First-principles data

Q: What does r2SCAN+rVV10 give for sodium bismuth selenide (NaBiSe₂) in R3̄m, #166?
A: The atomic volume is 26.4 Å3/atom.

Q: What does a learned potential, on a structure that the potential relaxed and DFT didn't give for sodium indium tantalum oxide (NaInTa₂O₆) in Imma, #74?
A: The V_MLIP (MLIP-relaxed geometry, not DFT-relaxed) is 14.32 Å3/atom, the MLIP formation energy (MLIP-relaxed structure, no DFT relaxation) is -2.621 eV per atom and the MLP-predicted formation energy with respect to competing phases for a structure relaxed by the MLP only, without DFT is 98 meV/atom.

Task: estimate the PBE result for intermetallic Ru₂Rh in Cmcm, #63.
Answer: computed energy gap 0.00 eV

Q: What does Boltzmann equation in r2SCAN+rVV10 give for cesium sodium silver antimonide (CsNa₂Ag₃Sb₂) in R3̄m, #166 (temperature: 300)?
A: The isotropic average of the lattice thermal conductivity tensor at 300 K (Boltzmann transport, r2SCAN meta-GGA) is 0.71 W m-1 K-1.

Task: estimate the r2SCAN result for barium indium tungsten oxide (BaIn₂W₂O₈) in R3̄m, #166.
Answer: formation energy from the elements -2.21 eV per atom

Task: estimate the r2SCAN+rVV10 result for Li4Zn5Si3 in P-6m2.
Answer: bandwidth of hyperbolic dispersion 0.00 eV, metric chroma (C*) 4, lightness L* 79, CIELAB red–green component 1, b* (yellowness/blueness) -4 and smallest principal value of ħω_p 3.76 eV

Task: estimate the PBEsol result for Ir2BeGa in Fm-3m.
Answer: ρel-ph (T = 300 K, lowest-resistivity direction) 2.68 μΩ cm, resistivity anisotropy ρ_max/ρ_min 1.00, Ziman resistivity ρe-ph at T = 77 K 0.38 μΩ cm, temperature coefficient of resistivity (TCR) due to electron-phonon scattering at 300 K 0.38 % per K, Drude relaxation time at 300 K 33.0 fs and DFT-PBEsol intraband plasma frequency 7.43 eV

Q: What does optB86b-vdW give for Y(OH)₂Br in P2₁/m, #11?
A: The formation energy from the elements is -2.11 eV per atom.

Q: What does r2SCAN give for intermetallic Yb₂IrIn₈ in P4/mmm, #123?
A: The formation energy from the elements is -0.47 eV per atom.

Task: estimate the PBEsol result for BeGeF₄ in Pmn2₁, #31.
Answer: minimum principal converse piezoelectric coefficient d with the field along the polar axis 0.4 pC/N, max. thickness-shear k² 14.6 %, largest thin-film transverse piezoelectric coefficient e31,f 0.48 C/m² and (e31,f²/ε)_max 5.4 GPa

Q: What does r2SCAN give for beryllium zinc arsenide (Be₂ZnAs₂) in P3̄m1, #164?
A: The density ρ is 5.09 g/cm³, the ΔE vs. competing phases is 78 meV/atom, the E_coh per atom is 3.07 eV per atom and the D(EF) is 0.11 per eV per atom.

Q: What does r2SCAN give for Sr2Pd4P3 in I-4m2?
A: The computed energy gap is 0.00 eV.

Task: estimate the PBE result for potassium zirconium sulfide (KZrS₂) in R3̄m, #166.
Answer: net magnetization 0.00 μB per atom

Task: estimate the Boltzmann equation in PET-MAD, on a structure that the potential relaxed and DFT didn't result for BaPdF6 in R-3 (temperature: 300).
Answer: orientationally averaged κph at T = 300 K from the BTE with MLIP force constants 2.74 W m-1 K-1, κL along the highest-κL direction (BTE, MLIP, 300 K) 3.85 W m-1 K-1, κL along the lowest-κ direction at 300 K (MLIP, BTE) 2.19 W m-1 K-1, MLIP-based Boltzmann-transport lattice thermal conductivity anisotropy (highest/lowest direction) at 300 K 1.76, average isotopically pure lattice thermal conductivity at 300 K (BTE, machine-learning potential) 2.77 W m-1 K-1 and average phonon linewidth as a percentage of frequency at 300 K from a BTE calculation with a machine learning potential (MLP) 2.7 %

Q: What does HSE06 give for BiTaO4 in P-1?
A: The low-frequency dielectric constant is 49.5.
Experiment gives BiTaO4 (phase not stated) a static permittivity of 43.5 (ceramic, at microwave frequency).

Q: What does PBEsol give for Mg₂Rh₄PdB₂As in P4/mbm, #127?
A: The mean linear thermal expansion coefficient at 300 K (full QHA, PBEsol) is 11.7 10⁻⁶/K and the proportion of the expansion from γ > 0 modes offset by γ < 0 modes at 300 K in PBEsol is 0.0 %.